Calculated properties

With SCAN0, we obtain for Ga2Po2Te2Zn [#5] (remark: doubtful: it includes the strain energy of another functional's geometry) an energy of mixing ΔE_mix (reference states: ZnGa2Po4 and ZnGa2Te4, both in space group Fmm2) of 0.836 meV atom⁻¹.